DFT-r2SCAN predicts that a H–vacancy defect pair (H(i)–V(Hf)) in monoclinic HfO2 (#14) (charge -1) has a Q_Hf (Bader, single atom at r = 3.7 Å from the defect centre) of 2.61 e and a Q_Hf (Bader, single atom at r = 3.9 Å from the defect centre) of 2.66 e. RPBE on r2SCAN geometries predicts that titanium interstitial in amorphous Ru70Ta30 (relaxed from the largest voids, mean over sites) (remark: not checked against measurements; a learned potential made the glass) has a solution energy relative to bulk Ti of -0.74 eV. RPBE on rescaled r2SCAN geometries gives cleavage along a (111) plane doped with V at Cu sites in cubic Cu (#225) (4.52 V per nm² or 1 per 4 primitive cells of the plane, neutral cell, cut between atomic planes 2.06 Å apart) (remark: the same calculation in r2SCAN missed its lab check) a change in relaxed ideal work of fracture per V atom (energy at the new surface minus that in the bulk, negative if embrittling) of 0.25 eV and a relaxed (W_sep − W_sep,pure)/W_sep,pure of 7.7 %. DFT-r2SCAN gives an O atom (bonded to 2 In and 1 Ga; 3.83 Å from the defect) at interstitial H (charge +1; as a hydroxyl; nearest metals Ga at 2.6 Å, In at 2.6 Å, In at 2.6 Å, In at 3.0 Å and Zn at 3.2 Å) in amorphous 3:1:1 indium-gallium-zinc oxide (remark: such values missed their lab check; a learned potential made the glass) a nuclear quadrupole coupling constant C_Q of ¹⁷O of -3.13 MHz and an asymmetry parameter η of the electric field gradient tensor of 0.32.